DFT results

[HSE06+rVV10 on r²SCAN+rVV10 geometries] single Cu atom on unsupported 1H-phase MoS2 monolayer with one Mo atom removed (remark: not checked against measurements; the saddle is unconfirmed; leaving the opening costs more): through-plane migration barrier across the sheet from the landing site = 0.04 eV, trans-sheet penetration energy barrier measured from the deepest adsorption or binding site = 0.31 eV
[r²SCAN+rVV10] one Fe atom on free-standing pristine monolayer GaS (remark: not checked against measurements; a trap on the path costs more to leave): through-plane migration barrier across the sheet from the landing site = 0.01 eV
[r²SCAN+rVV10] single Ir atom on unsupported pristine trigonal-prismatic (1H) monolayer MoS2 at 6% equibiaxial tensile strain (remark: not checked against measurements; a trap on the path costs more to leave): through-plane migration barrier across the sheet from the landing site = 1.02 eV
[RPBE on rev-vdW-DF2 geometries] lone manganese adatom on suspended monolayer 1H-TaS2 with one oxygen dopant replacing an S atom of the upper face (remark: not checked against measurements; assumes that the spin changes freely): energy barrier for penetration through the sheet from above, measured from the landing site = 2.91 eV, through-sheet diffusion barrier from below, starting at the landing site = 3.01 eV